Calculated properties

formula & symmetry & system & measured & theory & calculated E$_{gap}$ [eV] \\
\hline
MgZnO$_2$ & C2/m & -1.2% uniaxial strain along [100] & Mg0.5Zn0.5O (alloy): band gap = 4.5 eV (film, metastable solid solution) & HSE06@PBE & 4.09 \\
cubic K3Bi & Fm-3m & - & - & WC & 0.31 \\